{"formula": "In₂GaAlSe₆", "sg": "Cm", "case": "nanosheet, 1-layer slab", "xc": "PBE+D3(BJ)", "energy of cleavage [J/m²]": 0.29}
{"formula": "ZrTe₂", "sg": "P-3m1", "case": "nanosheet, N = 2 layers", "xc": "PBE+D3(BJ)", "energy of cleavage [J/m²]": 0.60}
{"formula": "In₂GaTe₄", "sg": "P3m1", "case": "nanosheet, 1-layer slab", "xc": "LDA", "energy of cleavage [J/m²]": 0.31}
{"formula": "yellow TlI", "case": "nanosheet, N = 3 layers", "xc": "r2SCAN+rVV10", "energy of cleavage [J/m²]": 0.37}
{"formula": "GaAlTe₂", "sg": "P3m1", "case": "nanosheet, N = 2 layers", "xc": "PBE+D3", "energy of cleavage [J/m²]": 0.26}
{"formula": "GeCr₂SiSe₆", "sg": "R3", "case": "nanosheet, 1-layer slab", "xc": "rVV10", "energy of cleavage [J/m²]": 0.38}
{"formula": "W₂SSe₃", "sg": "C2/m", "case": "nanosheet, N = 2 layers", "xc": "PET-MAD-S 1.6+D3(BJ) (machine-learned potential)", "energy of cleavage [J/m²]": 0.47}
{"formula": "4H-SnS₂", "case": "nanosheet, N = 2 layers", "xc": "PET-OMAD-S+D3(BJ) (machine-learned potential)", "energy of cleavage [J/m²]": 0.52}
{"formula": "tungstenite (WS₂)", "sg": "P6₃/mmc", "case": "nanosheet, N = 2 layers", "xc": "rev-vdW-DF2", "energy of cleavage [J/m²]": 0.38}
{"formula": "WSSe", "sg": "P-3m1", "case": "nanosheet, N = 2 layers", "xc": "PBE+D3(BJ)", "energy of cleavage [J/m²]": 0.59}
{"formula": "WMoS₂Te₂", "sg": "Cm", "case": "nanosheet, 1-layer slab", "xc": "PBE+D3(BJ)", "energy of cleavage [J/m²]": 0.67}
{"formula": "Bi₂Sb₂SeTe₅", "sg": "Pm", "case": "nanosheet, N = 2 layers", "xc": "PBE+D3(BJ)", "energy of cleavage [J/m²]": 0.43}
{"formula": "BAs", "sg": "P6₃/mmc", "case": "nanosheet, N = 2 layers", "xc": "rev-vdW-DF2", "energy of cleavage [J/m²]": 0.32}
{"formula": "BN", "sg": "Fmm2", "case": "sheet, 3 layers", "xc": "LDA", "energy of cleavage [J/m²]": 0.17}
{"formula": "ZrOS", "sg": "P3m1", "case": "nanosheet, N = 3 layers", "xc": "rev-vdW-DF2", "energy of cleavage [J/m²]": 0.69}
{"formula": "6R-PbI₂", "sg": "R-3m", "case": "nanosheet, N = 2 layers", "xc": "PBE+D3(BJ)", "energy of cleavage [J/m²]": 0.20}